DFT results

- gas-phase reaction TiCp2Cl2 + SiH4 → TiCp2HCl + SiH3Cl: transition-state theory on CCSD(T)//PBE0-D3(BJ) (remark: not checked against measurements) lg(k′/s⁻¹) at 200 °C and 100 Pa coreactant partial pressure, pseudo-first-order -10.8, lg(k′/s⁻¹) at 300 °C and 100 Pa coreactant partial pressure, pseudo-first-order -8.4, lg(k′/s⁻¹) at 400 °C and 100 Pa coreactant partial pressure, pseudo-first-order -6.7
- Ru(0001) (clean) vs. a-HfO2 (6.7 OH nm⁻²), initial uptake of tetrakis(dimethylamido)hafnium after the inhibitor 3-hexyne (100 Pa; a full layer wherever it stays), 10 Pa precursor partial pressure: transition-state theory on optB88-vdW//r2SCAN+rVV10 (no better than guessing on published processes) (remark: r2SCAN+rVV10 missed its lab check on sticking probabilities; first steps on ideal surfaces, not a film's selectivity; one patch of a glass that a learned potential made; this approach missed its lab check on selectivity; uptake on Ru(0001) is rough) lg of the substrate-to-substrate uptake rate ratio, Ru(0001) divided by HfO2, T = 150 °C -20.9, lg of the substrate-to-substrate uptake rate ratio, Ru(0001) divided by HfO2, T = 250 °C -18.9, lg of the substrate-to-substrate uptake rate ratio, Ru(0001) divided by HfO2, T = 350 °C -17.6
- CF3C(O)CHC(CF)O* → CC(O)CHC(CF3)O* + F* on Ru(0001): rev-vdW-DF2 (remark: not checked against measurements) energy change of the surface reaction, each species adsorbed on its own -0.72 eV
- distorted cubic TaN(100), bare, with adsorbed CF3COOH, adsorbed as the whole molecule, 0.65 per square nanometre: rev-vdW-DF2 (remark: the thin slab distorts; the surface is metastable, as it has a lower form) length of the shortest adsorbate-to-surface O-Ta bond 2.05 angstrom